First-principles data

formula; space group; case; theory; result
Au2 Mg1 S3 Se1 Si1; Cm, #8; -; GGA-PBEsol; atomic volume 21.2 Å^3/atom
Pb2 S3; P2_1/c, #14; -; GGA-PBEsol; DOS near EF (about ±0.4 eV) 0.294 states/eV per atom
As2 Ca1 La1 Pd2; P-3m1, #164; under biaxial strain of -1.5% in the (0001) plane; WC; DOS near EF (about ±0.2 eV) 0.253 states/eV per atom
Ca1 Ir1 S6 Sr2; P2_1/c, #14; -; r²SCAN; "density 4.397 g/cm3; avg. NN distance rNN 2.489 Å; cell parameter a 5.704 Å; length of lattice vector b 7.669 Å; lattice parameter c 11.47 Å; β (conventional cell) 115.5 °"